Simulation summary

monoclinic Bi$_2$GaInS$_2$ (space group Cm)
functional: HSE06+D3(BJ)
calculated minimum direct band gap: 0.758 eV
direction-averaged hole mass m$_h$ (harmonic mean): 0.200 m_e
Voigt–Reuss–Hill shear modulus: 14.55 GPa
aggregate Young's modulus Y (VRH): 36.82 GPa
ν$_H$: 0.266

Li3NbTe4 (space group P-43m)
functional: HSE06
calculated minimum direct band gap: 2.471 eV

orthorhombic InN$_4$ScY$_2$ (space group Cmmm)
functional: vdW-DF
calculated minimum direct band gap: 0.917 eV

Ca2Mg2AsS2Cl (space group Imm2), on the lattice of Ca2Mg2AsSe2Cl
functional: HSE06
calculated minimum direct band gap: 2.559 eV